{"compound": "In3CuP2Se2 (001)", "space_group": "P-4m2, no. 115", "method": "r2SCAN+rVV10", "surface energy γ [J m-2]": 0.4}
{"compound": "ordered Sc2Mg0.5Zn2.5 (111)", "space_group": "P4/mmm, no. 123", "method": "DFT (r2SCAN)", "surface energy γ [J m-2]": 1.4}
{"compound": "Fe2Co3Ge", "space_group": "P-3m1", "system": "(10-12) surface", "method": "DFT (r2SCAN)", "surface energy γ [J m-2]": 2.2}
{"compound": "Ni5Fe4 (107)", "space_group": "I4/mmm, no. 139", "method": "DFT (r2SCAN)", "surface energy γ [J m-2]": 2.4}
{"compound": "IrGd (101)", "space_group": "Cmcm, no. 63", "method": "DFT (r2SCAN)", "surface energy γ [J m-2]": 1.3}
{"compound": "LaAu3In4", "space_group": "P4/mmm", "system": "(112) surface", "method": "r2SCAN+rVV10", "surface energy γ [J m-2]": 0.9}
{"compound": "Cu2GeTeS2", "space_group": "Imm2", "system": "(112) surface", "method": "DFT (r2SCAN)", "remark": "may be polar", "surface energy γ [J m-2]": 0.4}
{"compound": "CdCu2SiSeS3 (001)", "space_group": "Cm, no. 8", "method": "DFT (r2SCAN)", "remark": "may be polar", "surface energy γ [J m-2]": 1.0}
{"compound": "Bi2Tl3K3 (021)", "space_group": "Cmcm, no. 63", "method": "DFT (r2SCAN)", "surface energy γ [J m-2]": 0.3}
{"compound": "IrMo5V6 (123)", "space_group": "Immm, no. 71", "method": "DFT (r2SCAN)", "surface energy γ [J m-2]": 3.0}
{"compound": "AsS2 (010)", "space_group": "P2_1, no. 4", "method": "r2SCAN+rVV10", "surface energy γ [J m-2]": 0.2}
{"compound": "PtTi3N (130)", "space_group": "Cmcm, no. 63", "method": "DFT (r2SCAN)", "surface energy γ [J m-2]": 1.9}
{"compound": "CuBeGaSe3", "space_group": "Cc", "system": "(13-3) surface", "method": "DFT (r2SCAN)", "surface energy γ [J m-2]": 0.5}
{"compound": "chalcopyrite cadmium tin diphosphide (114)", "method": "DFT (r2SCAN)", "surface energy γ [J m-2]": 0.8}
{"compound": "HgAg2GeSe4 (001)", "space_group": "I-42m, no. 121", "method": "DFT (r2SCAN)", "surface energy γ [J m-2]": 0.2}
{"compound": "NbInO3 (111)", "space_group": "Fd-3m, no. 227", "method": "DFT (r2SCAN)", "surface energy γ [J m-2]": 0.8}
{"compound": "Y4Pd3Ga16", "space_group": "P4/mmm", "system": "(203) surface", "method": "DFT (PBEsol)", "surface energy γ [J m-2]": 1.1}
{"compound": "ZrHf3N (11-1)", "space_group": "Cm, no. 8", "method": "DFT (r2SCAN)", "surface energy γ [J m-2]": 2.1}
{"compound": "Cd4OS3", "space_group": "P-43m", "system": "(210) surface", "method": "DFT (r2SCAN)", "remark": "perhaps lowered by a distortion", "surface energy γ [J m-2]": 0.6}
{"compound": "langasite-type Zn3La3Ge2SbO14 (02-21)", "method": "DFT (r2SCAN)", "remark": "may be polar", "surface energy γ [J m-2]": 1.1}
{"compound": "Ni13Ti3 (001)", "space_group": "P4/mmm, no. 123", "method": "DFT (PBEsol)", "surface energy γ [J m-2]": 2.5}
{"compound": "Cu3Pt4La2 (021)", "space_group": "Cmce, no. 64", "method": "DFT (r2SCAN)", "surface energy γ [J m-2]": 1.2}
{"compound": "Mg4Bi2O9 (10-14)", "space_group": "P-3c1, no. 165", "method": "DFT (r2SCAN)", "surface energy γ [J m-2]": 1.4}
{"compound": "Sc4Sr3O9 (01-15)", "space_group": "R3, no. 146", "method": "DFT (r2SCAN)", "surface energy γ [J m-2]": 1.3}
{"compound": "WZrLi2O6 (01-12)", "space_group": "R3, no. 146", "method": "DFT (r2SCAN)", "surface energy γ [J m-2]": 1.0}
{"compound": "AgMg5 (013)", "space_group": "Amm2, no. 38", "method": "DFT (r2SCAN)", "surface energy γ [J m-2]": 0.8}
{"compound": "VHfGe (001)", "space_group": "I4/mmm, no. 139", "method": "DFT (r2SCAN)", "surface energy γ [J m-2]": 2.0}
{"compound": "LaGeBi", "space_group": "Cmcm", "system": "(010) surface", "method": "r2SCAN+rVV10", "surface energy γ [J m-2]": 0.9}
{"compound": "ScNi2", "space_group": "Fd-3m", "system": "(211) surface, no spin", "method": "DFT (r2SCAN)", "surface energy γ [J m-2]": 2.1}
{"compound": "MnZnAg2O4 (11-1)", "space_group": "P2/m, no. 10", "method": "r2SCAN+U", "surface energy γ [J m-2]": 0.8}
{"compound": "Mn3NbTi3 (0001)", "space_group": "P-6m2, no. 187", "method": "DFT (r2SCAN)", "surface energy γ [J m-2]": 2.2}
{"compound": "Sc6TeSe2 (001)", "space_group": "P2_1/c, no. 14", "method": "DFT (r2SCAN)", "surface energy γ [J m-2]": 0.8}